Simulation summary

At the DFT-r2SCAN level, MnScSb2 in P4/nmm shows a sizes of spin moments (with spin-orbit coupling, Mn) of 4.11 μB.